Relaxed structures from a DFT study of N2 adsorbed on Mo(110) precovered with 1.7 PhEt per nm²

They can include metastable forms and reference structures, such as a clean host or a free molecule. Learned potentials proposed many of the starting structures, and made any amorphous part.

A slab (C24H30Mo100N2), relaxed in rev-vdW-DF2 with the first 50 atoms held:
156
Lattice="13.6343 0 0 -4.5448 12.8545 0 0 0 25" pbc="T T F"
Mo 0 0 6
Mo 2.727 0 6
Mo 5.454 0 6
Mo 8.181 0 6
Mo 10.907 0 6
Mo -0.909 2.571 6
Mo 1.818 2.571 6
Mo 4.545 2.571 6
Mo 7.272 2.571 6
Mo 9.998 2.571 6
Mo -1.818 5.142 6
Mo 0.909 5.142 6
Mo 3.636 5.142 6
Mo 6.363 5.142 6
Mo 9.089 5.142 6
Mo -2.727 7.713 6
Mo 0 7.713 6
Mo 2.727 7.713 6
Mo 5.454 7.713 6
Mo 8.181 7.713 6
Mo -3.636 10.284 6
Mo -0.909 10.284 6
Mo 1.818 10.284 6
Mo 4.545 10.284 6
Mo 7.272 10.284 6
Mo 0.909 1.286 8.226
Mo 3.636 1.286 8.226
Mo 6.363 1.286 8.226
Mo 9.089 1.286 8.226
Mo 11.816 1.286 8.226
Mo 0 3.856 8.226
Mo 2.727 3.856 8.226
Mo 5.454 3.856 8.226
Mo 8.181 3.856 8.226
Mo 10.907 3.856 8.226
Mo -0.909 6.427 8.226
Mo 1.818 6.427 8.226
Mo 4.545 6.427 8.226
Mo 7.272 6.427 8.226
Mo 9.999 6.427 8.226
Mo -1.818 8.998 8.226
Mo 0.909 8.998 8.226
Mo 3.636 8.998 8.226
Mo 6.363 8.998 8.226
Mo 9.089 8.998 8.226
Mo -2.727 11.569 8.226
Mo 0 11.569 8.226
Mo 2.727 11.569 8.226
Mo 5.454 11.569 8.226
Mo 8.181 11.569 8.226
Mo 2.721 0 10.439
Mo 10.915 0.001 10.438
Mo -0.896 2.579 10.442
Mo 4.538 2.578 10.435
Mo 7.245 2.565 10.424
Mo -2.699 7.722 10.428
Mo 0.009 7.705 10.434
Mo 1.825 10.283 10.442
Mo 7.252 10.284 10.448
Mo 5.43 0.003 10.468
Mo 13.624 0.014 10.458
Mo 1.834 2.551 10.464
Mo 10.002 2.571 10.482
Mo 0.909 5.134 10.458
Mo 3.639 5.146 10.456
Mo 6.376 5.132 10.479
Mo 9.093 5.138 10.471
Mo 11.809 5.15 10.477
Mo 2.716 7.725 10.456
Mo 5.456 7.704 10.457
Mo 8.192 7.707 10.47
Mo -0.885 10.28 10.464
Mo 4.548 10.273 10.45
Mo 9.987 10.296 10.463
Mo 3.636 12.848 10.457
Mo -0.001 11.565 12.55
Mo 0.886 1.255 12.566
Mo 6.393 1.292 12.63
Mo 9.047 1.26 12.583
Mo 0.019 3.808 12.565
Mo 2.701 3.836 12.646
Mo 8.193 3.809 12.608
Mo 10.978 3.831 12.636
Mo 1.852 6.442 12.646
Mo 4.535 6.482 12.572
Mo 9.988 6.477 12.608
Mo -1.841 8.98 12.632
Mo 3.675 9.015 12.559
Mo 6.392 9.005 12.605
Mo 9.108 9.014 12.576
Mo 2.703 11.547 12.561
Mo -2.702 11.571 12.56
Mo 3.646 1.272 12.742
Mo 11.818 1.257 12.685
Mo 5.426 3.87 12.686
Mo -0.876 6.423 12.691
Mo 7.217 6.476 12.663
Mo 0.909 9.007 12.727
Mo 5.463 11.568 12.688
Mo 8.195 11.544 12.763
N 8.551 5.509 13.941
N 9.645 4.748 13.957
C 10.152 0.383 14.638
C 5.208 1.318 14.757
C 6.015 2.534 14.765
C 3.149 2.684 14.783
C 3.955 3.9 14.775
C 0.594 6.404 14.773
C 1.415 7.61 14.773
C -1.45 7.796 14.77
C -0.626 9.001 14.758
C 6.674 11.007 14.795
C 12.618 0.206 14.853
H 9.259 0.99 14.902
C 11.441 1.032 14.867
C 5.387 3.82 14.908
C -0.837 6.5 14.911
C 0.814 8.921 14.936
C 8.016 11.597 14.926
C 5.476 11.806 14.871
C 3.769 1.381 14.951
H 5.687 0.403 15.125
H 7.05 2.457 15.111
H 3.49 4.828 15.122
H 1.051 5.473 15.123
H 2.442 7.519 15.143
H -2.482 7.889 15.123
H -1.093 9.924 15.122
H 6.592 9.958 15.122
H -0.087 0.662 15.215
H 2.124 2.767 15.162
H 4.578 11.399 15.339
H 11.476 2.01 15.351
H 5.941 4.642 15.363
H -1.397 5.689 15.379
H 8.988 9.789 15.546
H 1.159 10.953 15.53
H -3.587 11.199 15.522
H 2.587 9.916 15.604
H -1.065 12.212 15.593
H 2.032 0.361 15.669
C 1.502 9.941 15.816
C 9.027 10.869 15.792
C 3.118 0.368 15.863
C 3.388 0.642 17.348
C 1.245 9.702 17.31
C 8.784 11.078 17.292
H 0.169 9.757 17.536
H 4.467 0.612 17.564
H 3.015 1.637 17.637
H 1.602 8.707 17.616
H 7.779 10.733 17.58
H 8.86 12.144 17.558
H 1.762 10.454 17.925
H 9.52 10.523 17.893
H -1.653 12.747 17.983

A slab (C24H30Mo100N2), relaxed in rev-vdW-DF2 with the first 50 atoms held:
156
Lattice="13.6343 0 0 -4.5448 12.8545 0 0 0 25" pbc="T T F"
Mo 0 0 6
Mo 2.727 0 6
Mo 5.454 0 6
Mo 8.181 0 6
Mo 10.907 0 6
Mo -0.909 2.571 6
Mo 1.818 2.571 6
Mo 4.545 2.571 6
Mo 7.272 2.571 6
Mo 9.998 2.571 6
Mo -1.818 5.142 6
Mo 0.909 5.142 6
Mo 3.636 5.142 6
Mo 6.363 5.142 6
Mo 9.089 5.142 6
Mo -2.727 7.713 6
Mo 0 7.713 6
Mo 2.727 7.713 6
Mo 5.454 7.713 6
Mo 8.181 7.713 6
Mo -3.636 10.284 6
Mo -0.909 10.284 6
Mo 1.818 10.284 6
Mo 4.545 10.284 6
Mo 7.272 10.284 6
Mo 0.909 1.286 8.226
Mo 3.636 1.286 8.226
Mo 6.363 1.286 8.226
Mo 9.089 1.286 8.226
Mo 11.816 1.286 8.226
Mo 0 3.856 8.226
Mo 2.727 3.856 8.226
Mo 5.454 3.856 8.226
Mo 8.181 3.856 8.226
Mo 10.907 3.856 8.226
Mo -0.909 6.427 8.226
Mo 1.818 6.427 8.226
Mo 4.545 6.427 8.226
Mo 7.272 6.427 8.226
Mo 9.999 6.427 8.226
Mo -1.818 8.998 8.226
Mo 0.909 8.998 8.226
Mo 3.636 8.998 8.226
Mo 6.363 8.998 8.226
Mo 9.089 8.998 8.226
Mo -2.727 11.569 8.226
Mo 0 11.569 8.226
Mo 2.727 11.569 8.226
Mo 5.454 11.569 8.226
Mo 8.181 11.569 8.226
Mo 1.82 2.549 10.447
Mo -0.9 2.577 10.449
Mo 7.242 2.568 10.432
Mo 3.648 5.148 10.431
Mo -2.71 7.724 10.414
Mo 5.471 7.713 10.446
Mo -0.898 10.284 10.438
Mo 4.55 10.264 10.45
Mo 0.917 12.852 10.436
Mo 6.371 12.852 10.447
Mo 13.625 0.02 10.453
Mo 4.523 2.569 10.454
Mo 9.996 2.569 10.488
Mo -1.811 5.146 10.479
Mo 0.929 5.123 10.457
Mo 6.368 5.148 10.489
Mo 9.099 5.14 10.465
Mo -0.015 7.715 10.451
Mo 2.729 7.719 10.473
Mo 8.193 7.708 10.484
Mo 1.814 10.297 10.457
Mo 7.252 10.287 10.46
Mo 9.99 10.287 10.478
Mo -1.803 12.841 10.472
Mo 3.649 12.839 10.464
Mo 0.929 1.285 12.57
Mo 3.668 1.259 12.586
Mo 6.375 1.271 12.556
Mo 9.034 1.279 12.591
Mo 0.016 3.84 12.597
Mo 8.176 3.787 12.636
Mo -0.843 6.412 12.584
Mo 1.793 6.423 12.579
Mo 7.261 6.442 12.639
Mo 10.04 6.484 12.608
Mo 3.649 8.994 12.558
Mo 6.375 9.006 12.623
Mo 9.097 9.013 12.568
Mo 2.731 11.547 12.578
Mo -2.756 11.584 12.585
Mo 11.815 1.247 12.698
Mo 5.437 3.806 12.723
Mo 10.997 3.85 12.653
Mo 2.736 3.86 12.695
Mo 4.564 6.409 12.69
Mo -1.801 8.974 12.684
Mo 0.949 8.982 12.74
Mo -0.003 11.546 12.699
Mo 5.444 11.57 12.691
Mo 8.214 11.554 12.749
N 9.655 4.725 13.942
N 8.593 5.519 13.97
C 10.152 0.462 14.61
C 2.869 5.539 14.583
C -1.625 10.691 14.584
C 3.942 3.334 14.81
H 1.962 6.136 14.84
C -0.567 8.476 14.819
H 6.88 8.874 14.791
H -2.521 11.306 14.842
C 12.588 0.195 14.896
H 9.274 1.106 14.855
C 11.456 1.07 14.881
C 5.251 3.966 14.929
C 2.714 4.101 14.863
C 5.319 5.413 14.939
C 4.14 6.211 14.882
C 0.749 9.092 14.928
C -1.787 9.25 14.853
C 0.831 10.543 14.885
C -0.35 11.353 14.879
C 7.888 11.601 14.946
C 5.411 11.9 14.905
C 6.542 11.034 14.955
H 3.881 2.287 15.142
H -0.088 0.596 15.243
H -0.64 7.431 15.156
H 1.765 10.997 15.235
H 0.615 4.07 15.342
H 6.245 5.866 15.302
H 4.134 7.2 15.347
H 9.742 9.169 15.306
H 4.461 11.562 15.326
H 11.515 2.05 15.359
H 6.066 3.403 15.392
H 1.548 8.538 15.426
H 5.26 9.383 15.386
C 6.333 9.623 15.445
H 8.681 11.036 15.442
H -0.339 12.334 15.358
H 1.456 2.528 15.591
H 10.611 7.659 15.584
C 1.56 3.621 15.716
C -2.94 8.755 15.699
C 6.842 9.365 16.87
H 7.924 9.532 16.952
C 1.741 3.97 17.2
H 6.637 8.326 17.169
C -2.775 9.12 17.18
H 1.818 5.059 17.341
H -2.748 10.212 17.32
H 2.661 3.515 17.599
H -1.833 8.709 17.575
H 6.338 10.037 17.581
H 0.891 3.608 17.797
H 10.034 8.716 17.786

A slab (C24H30Mo100N2), relaxed in rev-vdW-DF2 with the first 50 atoms held:
156
Lattice="13.6343 0 0 -4.5448 12.8545 0 0 0 25" pbc="T T F"
Mo 0 0 6
Mo 2.727 0 6
Mo 5.454 0 6
Mo 8.181 0 6
Mo 10.907 0 6
Mo -0.909 2.571 6
Mo 1.818 2.571 6
Mo 4.545 2.571 6
Mo 7.272 2.571 6
Mo 9.998 2.571 6
Mo -1.818 5.142 6
Mo 0.909 5.142 6
Mo 3.636 5.142 6
Mo 6.363 5.142 6
Mo 9.089 5.142 6
Mo -2.727 7.713 6
Mo 0 7.713 6
Mo 2.727 7.713 6
Mo 5.454 7.713 6
Mo 8.181 7.713 6
Mo -3.636 10.284 6
Mo -0.909 10.284 6
Mo 1.818 10.284 6
Mo 4.545 10.284 6
Mo 7.272 10.284 6
Mo 0.909 1.286 8.226
Mo 3.636 1.286 8.226
Mo 6.363 1.286 8.226
Mo 9.089 1.286 8.226
Mo 11.816 1.286 8.226
Mo 0 3.856 8.226
Mo 2.727 3.856 8.226
Mo 5.454 3.856 8.226
Mo 8.181 3.856 8.226
Mo 10.907 3.856 8.226
Mo -0.909 6.427 8.226
Mo 1.818 6.427 8.226
Mo 4.545 6.427 8.226
Mo 7.272 6.427 8.226
Mo 9.999 6.427 8.226
Mo -1.818 8.998 8.226
Mo 0.909 8.998 8.226
Mo 3.636 8.998 8.226
Mo 6.363 8.998 8.226
Mo 9.089 8.998 8.226
Mo -2.727 11.569 8.226
Mo 0 11.569 8.226
Mo 2.727 11.569 8.226
Mo 5.454 11.569 8.226
Mo 8.181 11.569 8.226
Mo 2.722 0 10.437
Mo -0.896 2.579 10.443
Mo 4.538 2.577 10.434
Mo 7.244 2.565 10.424
Mo -2.698 7.724 10.428
Mo 0.009 7.705 10.435
Mo 1.827 10.282 10.444
Mo 7.255 10.286 10.449
Mo 6.369 12.853 10.438
Mo 5.432 0.003 10.467
Mo 13.623 0.016 10.462
Mo 1.834 2.549 10.463
Mo 10.002 2.568 10.481
Mo 0.908 5.133 10.459
Mo 3.639 5.145 10.457
Mo 6.374 5.132 10.479
Mo 9.091 5.139 10.469
Mo 11.807 5.151 10.475
Mo 2.716 7.725 10.455
Mo 5.456 7.707 10.457
Mo 8.191 7.707 10.467
Mo -0.884 10.279 10.464
Mo 4.548 10.275 10.45
Mo 9.989 10.296 10.462
Mo 3.637 12.847 10.46
Mo 0.003 11.562 12.548
Mo 0.885 1.254 12.571
Mo 6.393 1.293 12.631
Mo 9.05 1.274 12.583
Mo 0.017 3.808 12.56
Mo 2.701 3.832 12.647
Mo 8.192 3.812 12.607
Mo 10.969 3.843 12.629
Mo 1.854 6.44 12.646
Mo 4.531 6.481 12.572
Mo 9.985 6.482 12.605
Mo -1.841 8.979 12.636
Mo 3.679 9.017 12.563
Mo 6.389 9.006 12.599
Mo 9.104 9.014 12.575
Mo -2.699 11.566 12.556
Mo 2.714 11.551 12.563
Mo 3.644 1.265 12.735
Mo 11.808 1.271 12.701
Mo 5.42 3.865 12.692
Mo -0.875 6.42 12.692
Mo 7.21 6.476 12.662
Mo 0.912 9.005 12.727
Mo 5.478 11.567 12.697
Mo 8.204 11.542 12.761
N 8.541 5.524 13.934
N 9.633 4.761 13.961
C 10.23 0.478 14.601
C 12.677 0.276 14.812
C 5.198 1.296 14.755
C 6 2.516 14.768
C 3.132 2.649 14.783
C 3.932 3.869 14.78
C 0.604 6.397 14.772
C 1.421 7.606 14.776
C -1.445 7.782 14.772
C -0.625 8.989 14.759
H 9.341 1.097 14.868
C 11.518 1.143 14.874
C 3.758 1.348 14.944
C 5.365 3.798 14.914
C -0.828 6.487 14.911
C 0.815 8.915 14.937
C 6.699 11.089 14.887
C 8.024 11.68 14.934
C 5.521 11.904 14.88
H 5.682 0.382 15.117
H 7.034 2.441 15.115
H 3.462 4.793 15.13
H 1.064 5.467 15.121
H 2.449 7.517 15.146
H -2.476 7.871 15.126
H -1.095 9.91 15.121
H -0.013 0.714 15.166
H 2.105 2.728 15.158
H 6.607 10.05 15.227
H 4.604 11.538 15.346
H 5.912 4.621 15.376
H -1.385 5.676 15.382
H 8.828 11.129 15.428
H 10.756 3.044 15.54
H 1.151 10.949 15.529
H 2.032 0.263 15.619
H 12.515 2.878 15.646
H 2.587 9.922 15.597
H -1.026 12.172 15.576
C 3.114 0.312 15.838
C 11.562 2.338 15.804
C 1.502 9.939 15.814
C 3.34 0.594 17.329
C 11.431 1.923 17.276
C 1.253 9.701 17.309
H 10.482 1.394 17.451
H 0.177 9.745 17.538
H 4.416 0.617 17.564
H 12.249 1.247 17.572
H 2.913 1.568 17.615
H 1.622 8.71 17.616
H 11.457 2.802 17.938
H 1.764 10.46 17.92
H -1.674 12.673 17.953

A slab (C24H30Mo100N2), relaxed in rev-vdW-DF2 with the first 50 atoms held:
156
Lattice="13.6343 0 0 -4.5448 12.8545 0 0 0 25" pbc="T T F"
Mo 0 0 6
Mo 2.727 0 6
Mo 5.454 0 6
Mo 8.181 0 6
Mo 10.907 0 6
Mo -0.909 2.571 6
Mo 1.818 2.571 6
Mo 4.545 2.571 6
Mo 7.272 2.571 6
Mo 9.998 2.571 6
Mo -1.818 5.142 6
Mo 0.909 5.142 6
Mo 3.636 5.142 6
Mo 6.363 5.142 6
Mo 9.089 5.142 6
Mo -2.727 7.713 6
Mo 0 7.713 6
Mo 2.727 7.713 6
Mo 5.454 7.713 6
Mo 8.181 7.713 6
Mo -3.636 10.284 6
Mo -0.909 10.284 6
Mo 1.818 10.284 6
Mo 4.545 10.284 6
Mo 7.272 10.284 6
Mo 0.909 1.286 8.226
Mo 3.636 1.286 8.226
Mo 6.363 1.286 8.226
Mo 9.089 1.286 8.226
Mo 11.816 1.286 8.226
Mo 0 3.856 8.226
Mo 2.727 3.856 8.226
Mo 5.454 3.856 8.226
Mo 8.181 3.856 8.226
Mo 10.907 3.856 8.226
Mo -0.909 6.427 8.226
Mo 1.818 6.427 8.226
Mo 4.545 6.427 8.226
Mo 7.272 6.427 8.226
Mo 9.999 6.427 8.226
Mo -1.818 8.998 8.226
Mo 0.909 8.998 8.226
Mo 3.636 8.998 8.226
Mo 6.363 8.998 8.226
Mo 9.089 8.998 8.226
Mo -2.727 11.569 8.226
Mo 0 11.569 8.226
Mo 2.727 11.569 8.226
Mo 5.454 11.569 8.226
Mo 8.181 11.569 8.226
Mo 2.742 0.005 10.448
Mo 10.9 0.018 10.446
Mo 7.275 2.538 10.426
Mo 0.918 5.124 10.448
Mo 3.634 5.156 10.44
Mo -2.731 7.743 10.43
Mo 5.461 7.727 10.447
Mo -3.628 10.287 10.431
Mo 1.815 10.269 10.443
Mo 3.644 12.843 10.437
Mo 1.808 2.566 10.451
Mo 4.527 2.58 10.45
Mo 9.998 2.585 10.474
Mo 12.724 2.567 10.463
Mo 6.365 5.138 10.483
Mo 9.092 5.142 10.469
Mo 11.811 5.151 10.475
Mo 0.006 7.71 10.479
Mo 2.749 7.707 10.468
Mo 8.19 7.699 10.46
Mo -0.913 10.301 10.457
Mo 4.522 10.284 10.466
Mo 7.26 10.289 10.476
Mo 0.919 12.835 10.474
Mo -4.532 12.852 10.46
Mo 0.914 1.292 12.572
Mo 3.632 1.258 12.58
Mo 6.32 1.333 12.581
Mo 11.848 1.265 12.6
Mo 5.464 3.802 12.583
Mo 8.134 3.822 12.62
Mo -0.002 3.868 12.609
Mo -0.873 6.425 12.568
Mo 7.249 6.477 12.621
Mo 10.063 6.456 12.616
Mo 0.915 9.02 12.558
Mo 3.638 8.993 12.587
Mo 6.355 8.994 12.582
Mo 0.012 11.55 12.594
Mo 8.159 11.609 12.582
Mo 9.109 1.232 12.661
Mo 10.955 3.812 12.66
Mo 2.724 3.868 12.685
Mo 4.527 6.417 12.694
Mo -1.81 8.97 12.745
Mo 9.103 9.035 12.672
Mo -2.715 11.544 12.679
Mo 2.733 11.593 12.702
Mo 1.803 6.438 12.775
Mo 5.478 11.527 12.769
N 9.645 4.781 13.937
N 8.515 5.489 13.955
C 7.512 0.528 14.57
C 4.283 4.539 14.59
C 9.245 10.718 14.582
H 6.628 1.168 14.815
H 5.164 3.903 14.846
C 1.84 4.771 14.83
C 10.269 8.494 14.848
C 3.964 11.148 14.848
H 8.361 11.351 14.835
C 9.955 0.327 14.885
C 8.799 1.164 14.853
C 2.989 3.894 14.86
C 4.473 5.965 14.882
C 3.307 6.789 14.94
C -2.044 9.09 14.944
C 9.062 9.284 14.859
C -1.938 10.535 14.9
C -3.103 11.363 14.865
C 5.294 11.735 14.95
C 2.763 11.954 14.869
C 1.975 6.219 14.959
H 10.904 0.766 15.215
H 3.669 1.879 15.203
H 0.882 4.346 15.164
H 10.183 7.451 15.182
H 6.928 9.2 15.177
H 3.87 10.118 15.218
H 8.84 2.172 15.274
H 5.4 6.303 15.349
H 3.413 7.814 15.307
H -1.005 10.973 15.26
H -3.081 12.35 15.331
H 1.174 6.779 15.446
H -1.246 8.519 15.423
H 0.714 12.11 15.44
H 1.943 2.147 15.526
H 6.069 11.176 15.478
C 2.944 2.601 15.644
H 7.797 7.707 15.567
C 7.859 8.806 15.644
H 1.404 10.485 15.649
C 1.617 11.563 15.773
C 3.27 2.793 17.131
C 7.91 9.23 17.119
H 7.95 10.326 17.217
C 1.894 11.886 17.248
H 4.279 3.213 17.262
H 6.625 0.108 17.386
H 2.554 3.484 17.601
H 8.804 8.817 17.61
H 2.78 11.343 17.61
H 3.227 1.835 17.67
H 7.023 8.871 17.663
H 1.038 11.604 17.881

A slab (C24H30Mo100), relaxed in rev-vdW-DF2 with the first 50 atoms held:
154
Lattice="13.6343 0 0 -4.5448 12.8545 0 0 0 25" pbc="T T F"
Mo 0 0 6
Mo 2.727 0 6
Mo 5.454 0 6
Mo 8.181 0 6
Mo 10.907 0 6
Mo -0.909 2.571 6
Mo 1.818 2.571 6
Mo 4.545 2.571 6
Mo 7.272 2.571 6
Mo 9.998 2.571 6
Mo -1.818 5.142 6
Mo 0.909 5.142 6
Mo 3.636 5.142 6
Mo 6.363 5.142 6
Mo 9.089 5.142 6
Mo -2.727 7.713 6
Mo 0 7.713 6
Mo 2.727 7.713 6
Mo 5.454 7.713 6
Mo 8.181 7.713 6
Mo -3.636 10.284 6
Mo -0.909 10.284 6
Mo 1.818 10.284 6
Mo 4.545 10.284 6
Mo 7.272 10.284 6
Mo 0.909 1.286 8.226
Mo 3.636 1.286 8.226
Mo 6.363 1.286 8.226
Mo 9.089 1.286 8.226
Mo 11.816 1.286 8.226
Mo 0 3.856 8.226
Mo 2.727 3.856 8.226
Mo 5.454 3.856 8.226
Mo 8.181 3.856 8.226
Mo 10.907 3.856 8.226
Mo -0.909 6.427 8.226
Mo 1.818 6.427 8.226
Mo 4.545 6.427 8.226
Mo 7.272 6.427 8.226
Mo 9.999 6.427 8.226
Mo -1.818 8.998 8.226
Mo 0.909 8.998 8.226
Mo 3.636 8.998 8.226
Mo 6.363 8.998 8.226
Mo 9.089 8.998 8.226
Mo -2.727 11.569 8.226
Mo 0 11.569 8.226
Mo 2.727 11.569 8.226
Mo 5.454 11.569 8.226
Mo 8.181 11.569 8.226
Mo 5.466 0.003 10.436
Mo 1.821 2.553 10.449
Mo 3.647 5.142 10.434
Mo 9.098 5.136 10.449
Mo -2.722 7.708 10.434
Mo -0.02 7.719 10.448
Mo 5.471 7.715 10.448
Mo -0.899 10.284 10.436
Mo 4.549 10.266 10.449
Mo 6.37 12.85 10.447
Mo -0.005 0.02 10.45
Mo -0.9 2.579 10.452
Mo 4.528 2.57 10.463
Mo 7.252 2.582 10.455
Mo 10.007 2.56 10.464
Mo -1.809 5.139 10.461
Mo 0.923 5.129 10.461
Mo 6.358 5.153 10.462
Mo 2.724 7.718 10.474
Mo 8.185 7.707 10.469
Mo 1.814 10.296 10.455
Mo 7.259 10.287 10.463
Mo 9.996 10.285 10.478
Mo -1.8 12.847 10.469
Mo 3.649 12.843 10.467
Mo 0.933 1.287 12.571
Mo 3.667 1.274 12.591
Mo 6.375 1.269 12.57
Mo 9.039 1.326 12.607
Mo -0.015 3.848 12.587
Mo 8.226 3.85 12.599
Mo 10.906 3.863 12.591
Mo -0.898 6.409 12.586
Mo 1.781 6.425 12.576
Mo 7.304 6.386 12.585
Mo 10.012 6.423 12.588
Mo 3.647 8.995 12.555
Mo 6.385 8.988 12.61
Mo 9.107 8.962 12.573
Mo 2.742 11.548 12.582
Mo -2.757 11.581 12.584
Mo 11.817 1.257 12.69
Mo 5.489 3.829 12.746
Mo 2.741 3.861 12.687
Mo 4.573 6.407 12.678
Mo -1.788 8.996 12.702
Mo 0.946 8.979 12.743
Mo 0.008 11.553 12.686
Mo 5.45 11.575 12.678
Mo 8.219 11.554 12.738
C 10.183 0.493 14.603
C 2.898 5.562 14.574
C -1.618 10.712 14.592
H 9.313 1.149 14.849
C 3.935 3.344 14.822
H 2.001 6.176 14.831
C -0.547 8.505 14.844
H 6.877 8.894 14.791
C 12.615 0.201 14.878
C 11.491 1.087 14.874
C 5.254 3.954 14.937
C 2.721 4.128 14.861
C 5.349 5.399 14.912
C 4.18 6.22 14.861
C 0.766 9.125 14.933
C -1.77 9.273 14.874
C 0.842 10.575 14.879
C 6.552 11.055 14.949
H -2.513 11.325 14.853
C -0.341 11.379 14.87
C 7.901 11.61 14.939
C 5.429 11.931 14.893
H -0.054 0.594 15.217
H 3.857 2.299 15.16
H -0.616 7.462 15.181
H 1.776 11.037 15.223
H 11.562 2.068 15.347
H 0.61 4.12 15.29
H 6.287 5.842 15.265
H 4.189 7.202 15.339
H 9.761 9.186 15.329
H 4.475 11.603 15.312
H -0.331 12.365 15.34
H 6.06 3.385 15.407
H 1.572 8.577 15.428
H 5.256 9.412 15.37
C 6.331 9.646 15.439
H 8.691 11.038 15.431
H 1.431 2.574 15.57
H 10.636 7.684 15.618
C 1.543 3.667 15.689
C -2.919 8.78 15.725
C 6.826 9.388 16.869
H 7.91 9.539 16.956
C 1.687 4.026 17.175
H 6.604 8.353 17.172
C -2.753 9.161 17.203
H 1.765 5.115 17.31
H -2.725 10.255 17.332
H 2.593 3.569 17.601
H -1.812 8.754 17.603
H 6.328 10.071 17.573
H 0.82 3.672 17.752
H 10.055 8.766 17.813
